1. La4Au9Al13 (P-6m2): r2SCAN unscreened plasma frequency 3.62 eV, rms electron group velocity at EF 5.22 ×10⁵ m/s, figure of merit ρ0λ 20.9 ×10⁻¹⁶ Ω m², ωp,min 2.65 eV, maximum Drude plasma frequency 5.03 eV, figure of merit ρλ along the optimal transport axis 10.9 ×10⁻¹⁶ Ω m²